Computed values

LAK on r2SCAN geometries run on amorphous InGaZnO₄ quenched at 270 K/ps, O atom (bonded to 1 In and 3 Zn; 3.78 Å from the defect) at an O vacancy (charge 0; the missing O was bonded to 2 In and 2 Zn; nearest metals Zn at 1.5 Å, Zn at 1.9 Å, In at 1.9 Å, In at 2.4 Å and Ga at 3.5 Å) (remark: such values missed their lab check; a learned potential made the glass) finished: C_Q (e²qQ/h) of ¹⁷O = 2.31 MHz
LAK on r2SCAN geometries run on amorphous In-Ga-Zn oxide (In:Ga:Zn = 3:1:2), O atom (bonded to 1 In, 1 Ga and 1 Zn at 1.86 to 2.20 Å), defect-free, quenched sample 4 (remark: such values missed their lab check; a learned potential made the glass) finished: C_Q (e²qQ/h) of ¹⁷O = 5.01 MHz
HSE06 on r2SCAN geometries run on amorphous InGaZnO_x (In/Ga/Zn molar ratio 1/4/1), O atom (bonded to 2 Ga and 2 Zn; 2.66 Å from the defect) at an O vacancy holding one H (charge -1; as H on metal; the missing O was bonded to 3 Ga; nearest metals Ga at 1.8 Å, Ga at 2.0 Å, Ga at 2.3 Å, In at 2.8 Å and Ga at 2.9 Å) (remark: such values missed their lab check; a learned potential made the glass; metals trap two of the electrons, and in HSE06 such forms are almost never as stable as charge +1; includes a lasting rearrangement of the glass) finished: C_Q (e²qQ/h) of ¹⁷O = -3.48 MHz
LAK on r2SCAN geometries run on amorphous In-Zn-O with In:Zn = 5:1, O atom (bonded to 1 In and 2 Zn; 3.39 Å from the defect) at an O vacancy (charge +2; the missing O was bonded to 1 In and 2 Zn; nearest metals In at 2.4 Å, Zn at 2.4 Å, Zn at 2.7 Å, In at 3.6 Å and In at 3.7 Å) (remark: such values missed their lab check; a learned potential made the glass) finished: C_Q (e²qQ/h) of ¹⁷O = 2.79 MHz
r2SCAN run on amorphous In-Ga-O with In:Ga = 3:1, O atom (bonded to 4 In; 2.63 Å from the defect) at an O vacancy holding two H (charge +2; as one H on metal and a hydroxyl; the missing O was bonded to 1 In and 2 Ga; nearest metals In at 1.8 Å, Ga at 1.8 Å, Ga at 2.7 Å, Ga at 2.9 Å and Ga at 3.5 Å) (remark: such values missed their lab check; a learned potential made the glass) finished: C_Q (e²qQ/h) of ¹⁷O = -2.34 MHz, η (EFG) = 0.89
HSE06 on r2SCAN geometries run on amorphous InGaZnO_x (In/Ga/Zn molar ratio 1/1/4), O atom (bonded to 2 In and 2 Zn; 2.73 Å from the defect) at interstitial H (charge -1; as H on metal; nearest metals Zn at 1.6 Å, Zn at 2.0 Å, Zn at 2.5 Å, Zn at 2.7 Å and Zn at 3.1 Å) (remark: such values missed their lab check; a learned potential made the glass; usually not the lowest form at this charge) finished: C_Q (e²qQ/h) of ¹⁷O = -2.24 MHz
HSE06 on r2SCAN geometries run on amorphous InGaZnO_x (In/Ga/Zn molar ratio 10/1/1), O atom (bonded to 4 In; 2.96 Å from the defect) (the lower in coupling of 2 such) at an O vacancy (charge 0; the missing O was bonded to 3 In; nearest metals In at 1.7 Å, In at 2.1 Å, In at 2.1 Å, In at 3.1 Å and In at 3.6 Å) (remark: such values missed their lab check; a learned potential made the glass; the sign means little, as η is near 1) finished: C_Q (e²qQ/h) of ¹⁷O = -1.50 MHz
LAK on r2SCAN geometries run on amorphous InGaZnO_x (In/Ga/Zn molar ratio 2/1/3), O atom (bonded to 1 In, 1 Ga and 1 Zn; 3.28 Å from the defect) at an O vacancy holding one H (charge +1; as H on metal; the missing O was bonded to 1 In and 2 Zn; nearest metals Zn at 2.0 Å, Zn at 2.2 Å, In at 2.5 Å, Zn at 3.0 Å and In at 3.1 Å) (remark: such values missed their lab check; a learned potential made the glass) finished: C_Q (e²qQ/h) of ¹⁷O = 4.21 MHz
LAK on r2SCAN geometries run on amorphous InGaZnO_x (In/Ga/Zn molar ratio 1/3/2), O atom (bonded to 1 In, 1 Ga and 1 Zn; 2.45 Å from the defect) at interstitial H (charge -1; as H on metal; nearest metals Zn at 1.6 Å, In at 2.1 Å, Ga at 2.4 Å, Ga at 3.1 Å and Ga at 3.2 Å) (remark: such values missed their lab check; a learned potential made the glass; usually not the lowest form at this charge; includes a lasting rearrangement of the glass) finished: C_Q (e²qQ/h) of ¹⁷O = 5.50 MHz
r2SCAN run on amorphous In-Ga-Zn oxide (In:Ga:Zn = 1:1:2), O atom (bonded to 1 In, 1 Ga and 1 Zn; 3.53 Å from the defect) at an O vacancy (charge 0; the missing O was bonded to 2 In and 2 Zn; nearest metals Zn at 1.7 Å, In at 1.8 Å, In at 2.5 Å, Zn at 2.6 Å and Zn at 3.5 Å) (remark: such values missed their lab check; a learned potential made the glass) finished: C_Q (e²qQ/h) of ¹⁷O = 5.06 MHz, η (EFG) = 0.77
r2SCAN with semicore states run on amorphous In-Ga-Zn oxide (In:Ga:Zn = 2:1:1), O atom (bonded to 3 In at 2.09 to 2.14 Å), defect-free, quenched sample 3 (remark: such values missed their lab check; a learned potential made the glass) finished: C_Q (e²qQ/h) of ¹⁷O = 3.65 MHz
HSE06 on r2SCAN geometries run on amorphous InGaZnO_x (In/Ga/Zn molar ratio 4/1/1), O atom (bonded to 4 In at 2.15 to 2.18 Å), defect-free quenched configuration #4 (remark: such values missed their lab check; a learned potential made the glass) finished: C_Q (e²qQ/h) of ¹⁷O = 2.63 MHz
r2SCAN with semicore states run on amorphous In-Zn-O with In:Zn = 1:5, O atom (bonded to 1 In and 3 Zn at 1.91 to 2.16 Å), defect-free quenched configuration #2 (remark: such values missed their lab check; a learned potential made the glass) finished: C_Q (e²qQ/h) of ¹⁷O = -1.63 MHz